Computed values

Q³ α-cristobalite SiO$_{2}$(101) surface (4.9 SiOH nm⁻²), band of the Si-O stretch of OH bonded to Si (mixed with the motion of the slab's own bonds; the higher in wavenumber of 2 such; one mode per cell) at the reacting site after the step O-H* + Hf(MeCp)2Me(OMe) → O-Hf(MeCp)2(OMe)* + CH4, in-plane cell area of 1.6 nm² by r2SCAN+rVV10 (remark: the product may have lower forms) → mean bond distance of the stretching bonds 1.609 Å, longitudinal Cartesian force constant between the bonded atoms 29.1 eV/Å², contribution of the assigned motion to the band 52 %
Si(001)-2×1 with adsorbed H on all spectator sites, band of the Ge-Cl stretch of Cl bonded to Ge (one mode per cell) at the reacting site before the step Cl* + H* → HCl(g) (with one atom from each of two neighbouring top atoms that aren't dimerised (GeH-Cl and GeH-H); each site atom also has an outer H), in-plane cell area of 2.4 nm² by r2SCAN+rVV10 → mean bond distance of the stretching bonds 2.187 Å, longitudinal Cartesian force constant between the bonded atoms 11.3 eV/Å²
(0001) surface of β-Si$_{3}$N$_{4}$ bearing 6.0 NH$_{2}$ and 6.0 NH per square nanometer, band of the symmetric C-H stretch of CH3 bonded to Si (2 modes per cell) at the reacting site after the step N-H* + SiMe3(NMe2) → N-SiMe2(NMe2)* + CH4, in-plane cell area of 1.5 nm² by DFT-PBEsol (remark: the product may have lower forms) → mean bond distance of the stretching bonds 1.104 Å